[HSE06] 4H-silicon carbide in #186, Si-C pair (Si_C–C_Si), 4H polytype, charge +1, spin 1/2, on the hexagonal site of C and the quasi-cubic site of Si, about Cs symmetry, nucleus: Si with 3 C at 1.86 to 1.87 Å and 1 Si at 2.21 Å, 2.21 Å from the atom with the most spin (remark: the isotropic part lacks core polarization): A_iso(²⁹Si) = 10.1 MHz, b(²⁹Si) (A∥ = a + 2b) = 0.51 MHz
[PBEsol on HSE06 geometries] disilicon dinitride oxide (Si2N2O) in #36, C-B pair (C_N–B_Si), charge -1, spin 1/2, about C1 symmetry, nucleus: Si with 1 O at 1.63 Å and 3 N at 1.70 to 1.74 Å, 4.2 Å from the atom with the most spin (remark: the isotropic part lacks core polarization): A_iso(²⁹Si) = -9.00 MHz, b(²⁹Si) (A∥ = a + 2b) = -0.74 MHz
[HSE06] silicon (Si), Li-Pt pair (Li_i–Pt_Si), charge -1, spin 1, about Cs symmetry, nucleus: Si with 4 Si at 2.35 to 2.37 Å, 3.7 Å from the atom with the most spin, mean of 2 alike (remark: the ground state is unsure; sensitive to the k-mesh; rough, as it's sensitive to the k-mesh; the isotropic part lacks core polarization): A_iso(²⁹Si) = -19.9 MHz, b(²⁹Si) (A∥ = a + 2b) = -2.05 MHz
[PBEsol on HSE06 geometries] zinc-blende Si0.5Ge0.5, Sb-P pair (Sb_Si–P_Ge), an ordered alloy, charge +1, spin 1/2, about C3v symmetry, nucleus: Si with 4 Ge at 2.39 to 2.40 Å, 9.64 Å from the atom with the most spin, mean of 3 alike (remark: rough, as it's sensitive to the k-mesh; the isotropic part lacks core polarization): A_iso(²⁹Si) = -20.5 MHz, b(²⁹Si) (A∥ = a + 2b) = -0.24 MHz
[HSE06] baddeleyite (zirconia), Si-Ge pair (Si_Zr–Ge_Zr), charge -1, spin 1/2, about C1 symmetry, nucleus: Si with 4 O at 1.65 to 1.71 Å, part of the defect, 3.95 Å from the atom with the most spin (remark: this charge is never the stable one; the isotropic part lacks core polarization): A_iso(²⁹Si) = -2.75 MHz, b(²⁹Si) (A∥ = a + 2b) = 0.22 MHz
[HSE06] low quartz (silica), K-C pair (K_i–C_O), charge +1, spin 1, about C1 symmetry, nucleus: Si with 3 O at 1.61 to 1.63 Å and 1 C at 1.82 Å, 1.82 Å from the atom with the most spin (remark: the isotropic part lacks core polarization): A_iso(²⁹Si) = 33.0 MHz, b(²⁹Si) (A∥ = a + 2b) = 1.65 MHz
[PBEsol on HSE06 geometries] C in Fd-3m, Mg on C's site next to Si on C's site, charge +1, spin 1/2, about Cs symmetry, nucleus: Si with 3 C at 1.82 Å and 1 Mg at 2.23 Å, part of the defect, 2.38 Å from the atom with the most spin (remark: probably depends on the cell's size; the isotropic part lacks core polarization): A_iso(²⁹Si) = 16.6 MHz, b(²⁹Si) (A∥ = a + 2b) = 0.74 MHz
[r2SCAN on HSE06 geometries] beta-silicon nitride, Nb atom occupying a Si lattice site (Nb_Si), charge -1, spin 1, about Cs symmetry, nucleus: Si with 4 N at 1.67 to 1.78 Å, 2.84 Å from the atom with the most spin (remark: the isotropic part lacks core polarization): A_iso(²⁹Si) = -18.5 MHz, b(²⁹Si) (A∥ = a + 2b) = -0.49 MHz